Calculated properties

[GLLB-SC] Cd3ZnTe2Se2 [Amm2], -1.2% uniaxial strain along [001]: mh* (harmonic average over directions) = 0.210 m0
[LDA+U] CaH2O2, sheet, on the lattice of CdH2O2: ionisation energy = 5.11 eV
[GGA-PBE] Pt2GaAl2 [P3m1], on the lattice of Ni2GaAl2: computed electronic band gap = 0.00 eV
[DFT-LDA] GeSe4Sn3 [No. 74]: highest Γ-point phonon frequency of the simulation cell = 149.8 cm⁻¹